DFT results

rutile SnO<sub>2</sub>, +1.5% uniaxial strain along [001] by DFT-PBEsol => min. optical phonon freq. at Γ (imag. as negative) 106.7 cm⁻¹
monoclinic In<sub>2</sub>Ge<sub>2</sub>O<sub>7</sub>, at 12 GPa by rSCAN => direction-averaged hole mass m<sub>h</sub> (harmonic mean) 1.676 m_e
ZnGeN2 (P21/c), +2% uniaxial strain along [100] by DFT-PBE => m<sub>e</sub>* 0.17 m_e
LiCNi<sub>3</sub> (Pm-3m), on the lattice of MgCNi3 by r²SCAN+rVV10 => theoretical band gap 0.00 eV